Computed values

Within r²SCAN+D3(BJ), InGa3Te3S in P3m1 is found to have a mean electron mass of 0.30 electron masses.